First-principles data

formula	symmetry	system	method	remark	result
2H-MoS2	P63/mmc	N on S's site next to Ti on Mo's site, 2H polytype, at the measured lattice, charge -1, atom: Mo with 1 N at 1.98 Å and 5 S at 2.40 to 2.43 Å, 2.0 Å from the defect	r2SCAN	-	net Bader charge on Mo in the ground state 1.40 e; change in Mo Bader charge relative to the perfect crystal 0.14 e
hexagonal La₂O₃ with a bare (0001) surface	-	Mo atom (bonded to 6 C) of intact adsorbed Mo(CO)6, θ = 0.83 nm⁻²	r2SCAN on r2SCAN+rVV10 geometries	a bond of the surface opens; a little less sure, as it converged slowly	net Bader charge of the core-ionized molybdenum atom, core-hole charge included 1.07 e; adsorbate Bader electron gain in the core-hole state (overstates charge transfer) 0.17
amorphous Al₂O₃ film with Mo(110) top and bottom electrodes and 6.2 × 10¹⁴ cm⁻² of extra oxygen	-	Mo atom (bonded to 1 H at 1.89 Å and 8 Mo at 2.62 to 3.19 Å; bonded to the added H; in the electrode's outer plane) at H on O's site (1.0 Å outside the electrode's outer plane) in a stack	r2SCAN	one small model of the interface; the stack has a lower, rebuilt form	ground-state net Bader charge on the molybdenum atom 0.18 e
palladium silicide (Pd₂Si)	P6̄2m	one extra Mo atom, on a Pd site, having kicked out the Pd atom	r2SCAN	-	Bader charge on Mo 0.61 e; magnetic moment on the Mo atom 0 μ_B; relaxation volume 20.1 Å3; minimum Mo-Si distance 2.43 Å; minimum Mo-Pd distance 2.47 Å